Simulation summary

We ran ωB97M-V//ωB97X-D3(BJ) on gaseous Ni(EtCp)2 (name: bis(ethylcyclopentadienyl)nickel) and found that its Ni 3d character of the excess-electron orbital in the rearranged anion is 70 %, its C 2p character of the excess-electron orbital in the rearranged anion is 21 %, its Ni 4s character of the excess-electron orbital in the rearranged anion is 8 % and its RMS radius of the excess-electron orbital in the rearranged anion is 1.6 Å. When gaseous NiCp2 (name: bis(cyclopentadienyl)nickel) is calculated with ωB97M-V//ωB97X-D3(BJ), the Ni 3d character of the excess-electron orbital in the rearranged anion is 71 %, the C 2p character of the excess-electron orbital in the rearranged anion is 20 %, the Ni 4s character of the excess-electron orbital in the rearranged anion is 8 % and the RMS radius of the excess-electron orbital in the rearranged anion is 1.6 Å.